## Ga on Si's site near the interface of amorphous SiO2 on amorphous InGaZnO4, 1.8 Å into the amorphous SiO2 from interface 2, at a site bonded to 4 O
TASK results
remark: one site in one model; shallow levels aren't counted
stable charge across the gap of amorphous InGaZnO4: -1 e